First-principles data

## NbWSe4 in P-6m2, no. 187, neutral vacancy on the W sublattice (VW), vs. pure elements, 24 atoms/cell
rVV10 results
energy of formation: 3.92 eV

## TiRu2NbO8 in Cmm2, no. 35, neutral vacancy on the Ru sublattice (VRu) (site 2 of 2), vs. pure elements, 24 atoms/cell
DFT (PBEsol) results
energy of formation: 3.19 eV

## Al2AsSb in P-4m2, neutral Sb vacancy, 32-atom cell, from the pure elements
RPBE results
remark: doubtful: it includes the strain energy of another functional's geometry
energy of formation: 2.16 eV

## AlBNAs in Cm, no. 8, neutral H interstitial (H_i), (10-10) biaxial strain ε = -1.5% (indexed on the ordered crystal's axes), 36 atoms per cell, elemental reference states
DFT (PBEsol) results
energy of formation: 0.70 eV

## Al6P5N in P31m, no. 157, neutral H interstitial (H_i), vs. pure elements, 36 atoms/cell
DFT (PBE) results
energy of formation: 1.71 eV

## GeAlAsSe in P4/mmm, no. 123, neutral vacancy on the Ge sublattice (VGe), vs. pure elements, 32 atoms/cell
DFT-LDA results
remark: doubtful: it includes the strain energy of another functional's geometry
energy of formation: 0.48 eV

## ScInN2 in Pm, no. 6, neutral vacancy on the Sc sublattice (VSc) (site 2 of 3), vs. pure elements, 24 atoms/cell
r2SCAN meta-GGA results
energy of formation: 9.67 eV

## elemental selenium in P3121, no. 152, neutral H interstitial (H_i), vs. pure elements, 27 atoms/cell
PET-MAD-S 1.6+D3(BJ) (machine-learned potential) results
remark: doubtful: it relaxed to a cell whose proportions differ from the given one's by over 8%
energy of formation: 0.89 eV

## In2MnFeO6 in P-6m2, no. 187, neutral vacancy on the In sublattice (VIn), vs. pure elements, 30 atoms/cell
DFT (PBE) results
remark: not the ground state; doubtful
energy of formation: 3.50 eV

## Ga3PAsSb in P3m1, no. 156, neutral vacancy on the As sublattice (VAs), vs. pure elements, 24 atoms/cell
PET-OMat-S (machine-learned potential) results
energy of formation: 2.74 eV

## ScAl2N3 in P63mc, no. 186, neutral vacancy on the N sublattice (VN) (next to 1 Al and 3 Sc), vs. pure elements, 48 atoms/cell
DFT (PBEsol) results
energy of formation: 4.25 eV

## Ag4In2SnSb in Pmm2, no. 25, neutral Ag-on-Sn antisite defect (AgSn), vs. pure elements, 32 atoms/cell
r²SCAN+rVV10 results
remark: doubtful: it includes the strain energy of another functional's geometry
energy of formation: -0.10 eV

## Pt3ZnO6 in Cmmm, no. 65, neutral vacancy on the O sublattice (VO) (4-fold site), vs. pure elements, 30 atoms/cell
r2SCAN meta-GGA results
energy of formation: 3.13 eV

## Ti2NbN3 in I4/mmm, no. 139, neutral vacancy on the N sublattice (VN) (next to 4 Nb and 2 Ti), vs. pure elements, 30 atoms/cell
SevenNet-l3i5 (machine-learned potential) results
energy of formation: 1.49 eV

## InAlO3 in P63/mmc, no. 194, neutral native O interstitial (O_i), vs. pure elements, 30 atoms/cell
MACE-MPA-0 (machine-learned potential) results
remark: doubtful
energy of formation: 1.80 eV

## InGaAlSb3 in P3m1, neutral Sb interstitial, 24-atom cell, from the pure elements
r²SCAN+rVV10 results
remark: doubtful: it includes the strain energy of another functional's geometry
energy of formation: 3.05 eV

## PtTe in R-3m, no. 166, neutral native Te interstitial (Te_i), 28-atom supercell, Pt-rich conditions
rev-vdW-DF2 results
energy of formation: 2.26 eV

## NbMoN2 in P-6m2, neutral Mo-on-Nb antisite, 36-atom cell, from the pure elements
DFT (PBEsol) results
energy of formation: 1.43 eV

## In2GaAlN4 in I-4, no. 82, neutral Al-on-In antisite defect (AlIn) (site 1 of 2), vs. pure elements, 32 atoms/cell
DFT (PBEsol) results
energy of formation: -2.47 eV

## Ni4Al3Sn in Im-3m, no. 229, neutral vacancy on the Sn sublattice (VSn), vs. pure elements, 32 atoms/cell
LAK results
remark: doubtful: it includes the strain energy of another functional's geometry
energy of formation: 0.50 eV

## WMo2ReS8 in Pmm2, neutral Re-on-Mo antisite (site 1 of 2), 24-atom cell, from the pure elements
PET-OMat-S (machine-learned potential) results
remark: doubtful: it includes the strain energy of another functional's geometry
energy of formation: 1.89 eV

## MgCuAl2 in Cmcm, neutral Al vacancy, 32-atom cell, from the pure elements
r2SCAN meta-GGA results
energy of formation: 1.76 eV

## Zr4C3N in Pm-3m, no. 221, neutral N-on-C antisite defect (NC), vs. pure elements, 32 atoms/cell
DFT (PBEsol) results
energy of formation: -2.18 eV

## ZrNbC2 in R-3m, no. 166, neutral vacancy on the Nb sublattice (VNb), vs. pure elements, 28 atoms/cell
PET-MAD-S 1.6 (machine-learned potential) results
energy of formation: 6.65 eV